Task: estimate the DFT-PBE result for FeCo₂(0001) surface [No. 164] (12.3-Å-thick slab).
Answer: average nearest-neighbour interatomic distance 2.503 Å, slab thickness d between the centres of the outermost atoms 10.28 Å and shortest interatomic distance 2.483 Å

Task: estimate the DFT-PBE result for a neutral O vacancy (next to 1 Mg and 3 Zn) in MgZnO2 [Cm] (under -2% of biaxial strain in the (10-10) plane, 32-atom cell, from the pure elements).
Answer: ΔEf 4.0 eV

Q: What does MACE-MPA-0+D3(BJ) (machine-learned potential) give for monoclinic hafnium dioxide(010) surface [No. 14] (10.3-Å-thick slab)?
A: The γ_surf is 2.8 J/m².

Q: What does DFT-PBEsol give for substitutional copper on the nickel site in rhombohedral nickel sulphide (Cu doping level: 16.7%)?
A: The unit cell dimension a is 9.456 Å, the unit cell dimension c is 3.133 Å, the average of the 7 shortest interatomic distances from the doping site is 2.403 Å and the volume change per atom is 2.132 %.

Task: estimate the DFT-PBEsol result for ordered ZnSe₀.₂Te₀.₈(100) surface [No. 82] (9.5-Å-thick slab).
Answer: γ_surf 0.6 J/m²

Q: What does DFT-r2SCAN give for a (112̄0) thin film of ordered GaAs₀.₅Sb₀.₅ (film thickness ~8 Å, {110}-oriented with respect to the parent cubic axes)?
A: The ionization potential is 4.9 eV.

Task: estimate the r²SCAN+rVV10 result for substitutional aluminum on the silicon site (site 1 of 2) in ordered Ge₀.₂₅Si₀.₇₅O₂ [No. 10] (1/12 substitution) (remark: doubtful: it includes the strain energy of another functional's geometry).
Answer: substitution energy 0.8 eV

Q: What does DFT-PBE give for InAl3N4 [P3m1] (remark: doubtful: it includes the strain energy of another functional's geometry)?
A: The formation energy per atom is -0.9 eV atom⁻¹.